DFT results

GaN, pair made of a vacant gallium site and substitutional aluminum on the gallium site, charge -2, C1 symmetry
functional: HSE06 at r2SCAN's lattice
length of the shortest Al–N bond at the defect center: 1.799 Å